Formula, Symmetry, System, Theory, Remark, Result, measured
bismuth scandate (BiScO3), Pmm2, -, MACE-MPA-0 (machine-learned potential), -, E_form -2.37 eV per atom, -
In2GaN3, Pm, uniaxially strained by -2.4% along [010], PET-OMat-S (machine-learned potential), -, energy relative to the unstrained structure 4.845 meV/atom; uniaxial tensile stress (negative in compression) -4.498 GPa, -
Pb2SnTiO6, Pmm2, -, DFT-PBE, -, mass density 7.553 g/cm^3; avg. NN distance r_NN 2.042 Å; unit cell dimension a 3.875 Å; unit cell dimension b 7.747 Å; lattice parameter c 4.959 Å; average of the 5 shortest interatomic distances from the Sn site 2.048 Å, -
Ta2C3, Pnma, on the lattice of Ta2N3, DFT-PBEsol, -, average DOS within approximately ±0.4 eV of the Fermi level 0.392 states/eV per atom, -
ordered Ge0.75Si0.25, P3m1, -, rSCAN, without LO-TO splitting, top zone-centre optical mode 401 cm⁻¹, -
RuPt, P-6m2, +3% biaxial strain in the (11-20) plane, PET-OMat-S (machine-learned potential), -, energy relative to the unstrained structure 33.39 meV/atom; mean in-plane normal stress in the tension-positive convention 12.26 GPa, -
lanthanum vanadite (LaVO3), Pm-3m, -, DFT-PBEsol, not the ground state; doubtful, degree of spin polarisation around E_F 23.22 %; maximum local spin moment 0.483 Bohr magnetons, "LaVO3 (phase not stated): ordered moment 1.31 μB (for V, 4.2 K)"
Cs3ZnCl5, I4/mcm, uniaxially strained by -1.5% along [110], DFT-PBEsol, -, energy relative to the unstrained structure 0.537 meV/atom; uniaxial tensile stress (negative in compression) -0.275 GPa, -